Computed values

1. an O vacancy with added F near the interface of amorphous Al2O3 on amorphous InGaZnO4, 2.4 Å into the amorphous InGaZnO4 from interface 1: HISS (remark: one site in one model; a nearby site is lower; a lower state of another sort isn't counted; a lower structure may be missing; not checked against measurements) F binding energy with EF at the valence band edge of a-InGaZnO4 (free-atom reference, positive = bound) 2.64 eV, Eb(F) at EF = midgap of a-InGaZnO4 (vs. free F atom, Eb > 0 means bound) 4.41 eV